First-principles data

Calculations on Na on Hf's site in monoclinic HfO2 [P21/c] (charge -2, spin 1/2, about C1 symmetry, nucleus: Hf with 7 O at 2.03 to 2.31 Å, 2.04 Å from the atom with the most spin) with hybrid DFT (HSE06) (remark: this charge is never the stable one; the isotropic part lacks core polarization) yield a ¹⁷⁷Hf A-tensor eigenvalue of smallest magnitude of -22.9 MHz, a ¹⁷⁷Hf principal hyperfine coupling constant (middle by magnitude) of -25.2 MHz and a ¹⁷⁷Hf principal hyperfine coupling constant (largest in magnitude) of -26.8 MHz.